DFT results

formula  system  method  remark  isotropic ⁷³Ge hyperfine coupling a [MHz]  axial ⁷³Ge hyperfine coupling b (A∥ = a + 2b) [MHz]
hexagonal germanium oxide  F substituting for O (F_O), charge 0, spin 1/2, about C1 symmetry, nucleus: Ge with 3 O at 1.77 to 1.78 Å, with the most spin  PBEsol on HSE06 geometries  this charge is never the stable one; the isotropic part lacks core polarization  -655  -15.1
zinc-blende SiGe  P substituting for Si neighboring a Si vacancy (P_Si–V_Si), an ordered alloy, charge 0, spin 1/2, about C1 symmetry, nucleus: Ge with 3 Si at 2.42 to 2.50 Å, 3.64 Å from the atom with the most spin  r2SCAN on HSE06 geometries  the ground state is unsure; the isotropic part lacks core polarization  -32.9  -2.51